Simulation summary

At the a mean-field microkinetic model on RPBE//rev-vdW-DF2 (worse than guessing on published processes) level, thermal ALD of Mo on Mo(110) from Mo(CH2CHCH2)Cp(CO)2, then O3 (doses: 10 Pa for 2 s then 100 Pa for 10 s, with 5 s purges) (remark: this model missed its lab check; the precursor already loosens a ligand as it lands; the model has no sink for the precursor's carbon, so any that stays limits growth; saturation is unsure, as dense layers rebuild the surface; self-limited growth) shows a net Mo growth per cycle (400 °C) of 1.3 atoms/nm².